Cs2RbNbSe4 (Pnma) by HSEsol => computed energy gap 3.0 eV
BiMg2Se3F (P2/c), no spin by r²SCAN+rVV10 => computed energy gap 1.3 eV
BaZrWN4 (Pnma) by DFT (r2SCAN) => computed energy gap 1.9 eV
MgAl2Se4 (R-3m) by hybrid DFT (HSE06) => computed energy gap 2.0 eV